Relaxed structures from a DFT study of atomic N adsorbed on Si-terminated NbSi2(10-12) precovered with 15.6 Si per nm²

They can include metastable forms and reference structures, such as a clean host or a free molecule. Learned potentials proposed many of the starting structures, and made any amorphous part.

A slab (NNb27Si84), relaxed in rev-vdW-DF2 with the first 45 atoms held:
112
Lattice="14.3393 0 0 -4.658 10.7008 0 0 0 25" pbc="T T F"
Si 10.837 1.617 6
Si 6.56 2.243 6.037
Si -0.275 5.184 6
Si 9.787 5.81 6.037
Si 2.952 8.751 6
Si -1.325 9.377 6.037
Si 13.782 0.504 6.487
Si 2.67 4.071 6.487
Si 5.897 7.638 6.487
Nb 8.364 0.541 6.881
Si 4.105 1.081 6.863
Nb 11.592 4.108 6.881
Si 7.332 4.648 6.863
Nb 0.479 7.674 6.881
Si 10.559 8.215 6.863
Nb 0.284 2.986 7.313
Nb 3.511 6.553 7.313
Nb 6.738 10.12 7.313
Nb 1.702 0.082 7.744
Nb 4.929 3.648 7.744
Nb 8.156 7.215 7.744
Si 9.119 3.031 7.763
Si -1.993 6.598 7.763
Si 1.234 10.165 7.763
Si 12.238 1.901 8.138
Si 1.126 5.468 8.138
Si 4.353 9.035 8.138
Si 6.803 2.023 8.588
Si 2.526 2.649 8.626
Si 10.03 5.59 8.588
Si 5.753 6.216 8.626
Si -1.082 9.157 8.588
Si 8.981 9.783 8.626
Si 9.748 0.911 9.076
Si -1.364 4.478 9.076
Si 1.863 8.045 9.076
Nb 4.331 0.947 9.47
Si 0.071 1.487 9.451
Nb 7.558 4.514 9.47
Si 3.298 5.054 9.451
Nb 10.785 8.081 9.47
Si 6.525 8.621 9.451
Nb 10.589 3.393 9.901
Nb -0.523 6.96 9.901
Nb 2.704 10.526 9.901
Nb 12.013 0.492 10.338
Si 5.086 3.44 10.292
Nb 0.877 4.066 10.319
Si -2.799 10.55 10.333
Si 8.34 7.029 10.359
Nb 4.102 7.628 10.354
Si 8.19 2.279 10.697
Si 11.455 5.838 10.739
Si 0.328 9.408 10.719
Si 2.704 2.396 11.13
Si 6 6.003 11.132
Si 1.701 6.612 11.149
Si 12.841 3.039 11.18
Si 9.258 9.548 11.189
Si 4.941 10.174 11.158
Si 5.797 1.297 11.591
Si 8.977 4.928 11.665
Si -2.15 8.39 11.672
Si 10.351 1.869 11.937
Nb 0.341 1.386 12.127
Nb 3.554 4.972 12.059
Si -0.734 5.473 12.13
Nb 6.761 8.511 12.096
Si 2.516 8.989 12.132
Nb 3.401 0.22 12.393
Nb 6.535 3.768 12.433
Nb 9.793 7.373 12.631
Si 12.193 0.288 12.909
Si 1.129 3.981 12.91
Nb 11.19 4.362 12.929
Nb 8.018 0.861 13.037
Si 4.233 2.647 12.988
Nb 0.06 8.063 12.984
Si 4.407 7.322 13.086
Si 7.346 6.237 13.309
Si -3.507 9.845 13.305
Si 8.758 3.372 13.58
Si 5.052 9.776 13.633
Si 1.073 10.44 13.61
Si -1.003 3.088 13.728
Si 2.076 6.554 13.682
Si -2.157 6.709 13.79
Si 8.342 8.926 14.174
Si 5.29 5.018 14.319
Si 10.586 1.534 14.351
Si 13.948 0.482 14.663
Si 6.278 2.377 14.727
Si 2.984 4.342 14.735
Si 1.492 2.392 14.808
Si -1.352 9.841 14.838
Si 3.881 1.501 15.029
Si 8.874 6.352 15.267
Si 3.104 10.066 15.436
Si 12.112 4.274 15.507
Si 0.37 7.005 15.502
Si 10.776 7.689 15.499
Si 3.98 7.768 15.47
Si 6.428 9.227 15.509
Si 9.74 4.156 15.556
Si 8.401 1.735 15.792
Si 0.766 9.29 15.752
Si 6.542 6.242 15.988
N 5.662 7.778 16.1
Si -3.368 9.951 16.119
Si -0.607 2.408 16.158
Si 2.436 6.093 16.278
Si -1.732 6.374 16.469

A slab (NNb27Si84), relaxed in rev-vdW-DF2 with the first 45 atoms held:
112
Lattice="14.3393 0 0 -4.658 10.7008 0 0 0 25" pbc="T T F"
Si 10.837 1.617 6
Si 6.56 2.243 6.037
Si -0.275 5.184 6
Si 9.787 5.81 6.037
Si 2.952 8.751 6
Si -1.325 9.377 6.037
Si 13.782 0.504 6.487
Si 2.67 4.071 6.487
Si 5.897 7.638 6.487
Nb 8.364 0.541 6.881
Si 4.105 1.081 6.863
Nb 11.592 4.108 6.881
Si 7.332 4.648 6.863
Nb 0.479 7.674 6.881
Si 10.559 8.215 6.863
Nb 0.284 2.986 7.313
Nb 3.511 6.553 7.313
Nb 6.738 10.12 7.313
Nb 1.702 0.082 7.744
Nb 4.929 3.648 7.744
Nb 8.156 7.215 7.744
Si 9.119 3.031 7.763
Si -1.993 6.598 7.763
Si 1.234 10.165 7.763
Si 12.238 1.901 8.138
Si 1.126 5.468 8.138
Si 4.353 9.035 8.138
Si 6.803 2.023 8.588
Si 2.526 2.649 8.626
Si 10.03 5.59 8.588
Si 5.753 6.216 8.626
Si -1.082 9.157 8.588
Si 8.981 9.783 8.626
Si 9.748 0.911 9.076
Si -1.364 4.478 9.076
Si 1.863 8.045 9.076
Nb 4.331 0.947 9.47
Si 0.071 1.487 9.451
Nb 7.558 4.514 9.47
Si 3.298 5.054 9.451
Nb 10.785 8.081 9.47
Si 6.525 8.621 9.451
Nb 10.589 3.393 9.901
Nb -0.523 6.96 9.901
Nb 2.704 10.526 9.901
Nb 11.997 0.497 10.314
Si 5.089 3.44 10.293
Nb 0.885 4.065 10.302
Nb 4.105 7.64 10.341
Si -2.802 10.542 10.347
Si 8.339 7.025 10.354
Si 8.208 2.27 10.688
Si 11.466 5.836 10.73
Si 0.317 9.41 10.708
Si 2.686 2.373 11.14
Si 6.001 6.007 11.128
Si 12.845 3.016 11.167
Si 1.718 6.63 11.158
Si 9.236 9.538 11.187
Si 4.93 10.171 11.21
Si 5.784 1.283 11.594
Si 8.997 4.91 11.649
Si -2.146 8.386 11.683
Si 10.372 1.896 12.04
Nb 3.577 4.976 12.126
Si -0.697 5.463 12.138
Nb 6.748 8.494 12.065
Si 2.526 9.028 12.109
Nb 0.311 1.363 12.189
Nb 6.564 3.762 12.406
Nb 3.368 0.222 12.452
Nb 9.793 7.348 12.63
Si 12.256 0.247 12.832
Si 1.226 3.986 12.85
Nb 11.21 4.373 12.933
Nb 0.072 7.992 12.928
Nb 7.945 0.883 12.992
Si 4.272 2.631 12.971
Si 4.362 7.381 12.954
Si 7.387 6.172 13.266
Si -3.531 9.77 13.294
Si 8.837 3.269 13.545
Si 1.04 10.357 13.548
Si -0.953 3.297 13.681
Si 2.062 6.522 13.731
Si -2.148 6.739 13.797
Si 5.349 10.298 13.811
Si 8.264 8.836 14.187
Si 5.408 4.902 14.439
Si 1.141 2.385 14.687
Si 5.913 8.227 14.744
Si 13.87 0.247 14.81
Si 11.181 1.565 14.835
Si 6.35 2.471 14.774
Si 3.031 4.176 14.793
Si 3.992 1.757 15.136
Si -1.534 10.236 15.069
Si 8.915 6.409 15.224
Si 3.508 7.952 15.226
Si 2.773 10.233 15.43
Si 9.746 4.194 15.5
Si 12.081 4.458 15.54
Si 0.264 6.949 15.466
Si 10.805 7.774 15.523
N 12.724 1.313 15.667
Si 8.529 1.78 15.723
Si 0.512 9.249 15.656
Si 6.621 6.372 16.016
Si 2.386 6.054 16.253
Si -3.517 9.999 16.343
Si -0.714 2.732 16.357
Si -1.803 6.485 16.587

A slab (NNb27Si84), relaxed in rev-vdW-DF2 with the first 45 atoms held:
112
Lattice="14.3393 0 0 -4.658 10.7008 0 0 0 25" pbc="T T F"
Si 10.837 1.617 6
Si 6.56 2.243 6.037
Si -0.275 5.184 6
Si 9.787 5.81 6.037
Si 2.952 8.751 6
Si -1.325 9.377 6.037
Si 13.782 0.504 6.487
Si 2.67 4.071 6.487
Si 5.897 7.638 6.487
Nb 8.364 0.541 6.881
Si 4.105 1.081 6.863
Nb 11.592 4.108 6.881
Si 7.332 4.648 6.863
Nb 0.479 7.674 6.881
Si 10.559 8.215 6.863
Nb 0.284 2.986 7.313
Nb 3.511 6.553 7.313
Nb 6.738 10.12 7.313
Nb 1.702 0.082 7.744
Nb 4.929 3.648 7.744
Nb 8.156 7.215 7.744
Si 9.119 3.031 7.763
Si -1.993 6.598 7.763
Si 1.234 10.165 7.763
Si 12.238 1.901 8.138
Si 1.126 5.468 8.138
Si 4.353 9.035 8.138
Si 6.803 2.023 8.588
Si 2.526 2.649 8.626
Si 10.03 5.59 8.588
Si 5.753 6.216 8.626
Si -1.082 9.157 8.588
Si 8.981 9.783 8.626
Si 9.748 0.911 9.076
Si -1.364 4.478 9.076
Si 1.863 8.045 9.076
Nb 4.331 0.947 9.47
Si 0.071 1.487 9.451
Nb 7.558 4.514 9.47
Si 3.298 5.054 9.451
Nb 10.785 8.081 9.47
Si 6.525 8.621 9.451
Nb 10.589 3.393 9.901
Nb -0.523 6.96 9.901
Nb 2.704 10.526 9.901
Nb 11.994 0.496 10.329
Si 5.084 3.441 10.292
Nb 0.892 4.053 10.343
Nb 4.1 7.63 10.342
Si -2.796 10.55 10.331
Si 8.331 7.038 10.362
Si 8.228 2.27 10.678
Si 11.454 5.852 10.717
Si 0.328 9.399 10.719
Si 2.728 2.426 11.114
Si 6.017 6.026 11.137
Si 12.848 3.066 11.165
Si 1.701 6.583 11.158
Si 9.212 9.534 11.167
Si 4.938 10.153 11.21
Si 5.776 1.292 11.569
Si 8.986 4.932 11.639
Si -2.162 8.396 11.678
Nb 0.316 1.393 12.113
Si 10.418 1.882 12.097
Nb 3.57 4.978 12.095
Si -0.747 5.482 12.124
Nb 6.781 8.48 12.086
Si 2.523 9.014 12.099
Nb 6.557 3.772 12.387
Nb 3.32 0.274 12.486
Nb 9.784 7.381 12.676
Nb 11.202 4.375 12.846
Si 12.269 0.267 12.903
Nb 7.949 0.834 12.938
Si 4.407 7.367 12.941
Si 4.252 2.66 13.002
Si 0.927 3.906 13.002
Nb 0.05 8.051 13.017
Si -3.674 9.819 13.201
Si 8.834 3.26 13.428
Si 7.41 6.175 13.353
Si 1.016 10.415 13.57
Si 12.855 2.528 13.714
Si 2.094 6.552 13.703
Si -2.179 6.707 13.817
Si 5.421 10.331 13.884
Si 1.945 1.925 14.337
Si 8.416 9.087 14.307
Si 5.356 4.938 14.432
Si 2.876 4.231 14.621
Si 6.203 2.598 14.744
Si 6.106 8.171 14.703
Si -1.474 9.563 14.724
Si 4.151 1.212 15.112
Si 0.202 0.535 15.188
Si 12.294 4.304 15.326
Si 3.714 7.817 15.255
Si 2.919 10.059 15.271
Si 9.964 3.905 15.425
Si 8.876 6.031 15.398
Si 8.155 1.583 15.523
Si 0.353 6.903 15.488
Si 10.631 7.604 15.468
Si 0.668 9.226 15.731
Si 11.008 1.036 15.794
N 9.721 2.214 16.075
Si 6.573 6.308 16.104
Si 13.054 2.102 16.238
Si 2.442 5.976 16.28
Si -1.758 6.338 16.476
Si -3.115 9.683 16.481
